Simulation summary

Q: What does DFT (PBEsol) give for the (001) surface of Sc2Hf2N3 (C2/m) (10.8 Å film)?
A: The surface energy σ is 1.8 J/m2.

Task: estimate the r2SCAN+D3(BJ) result for a $\mathrm{Si_{Bi}}$ center in monoclinic BiLuBa$_2$O$_6$ (C2/m) (1/4 substitution) (remark: doubtful: it includes the strain energy of another functional's geometry).
Answer: substitution energy -2.9 eV